Q: What does GGA-PBEsol give for interstitial B segregated to the Al3Sc(111)/WC-structured TaN(0001) interface with N termination of the TaN (areal solute density 1/0.87 nm⁻², commensurate 1:4 surface cells, θ = 0°, ε(TaN) = -1.6%, -1.6%) (remark: not checked against measurements; an idealized interface, with no sites tried inside the TaN)?
A: The E_seg at the most stable site, relative to a bulk Al3Sc interstitial site (negative = bound) is 0.23 eV.

Task: estimate the RPBE result for interstitial H at the coincidence interface of Al3Sc(111) with N-terminated TiN(111) (one solute atom per 0.87 nm², matched at 1:4 surface cells, rotated by 0°, TiN strained by -3.4% and -3.4%) (remark: not checked against measurements; an idealized interface, with no sites tried inside the TiN).
Answer: E_seg at the most stable site, relative to a bulk Al3Sc interstitial site (negative = bound) -0.78 eV

Q: What does GGA-PBEsol give for interstitial C at the Σ3 (112)[1-10] symmetric tilt grain boundary in L12 Al3Sc (1.64 nm² per solute atom) (remark: not checked against measurements)?
A: The E_seg at the most stable site, relative to a bulk Al3Sc interstitial site (negative = bound) is -0.71 eV.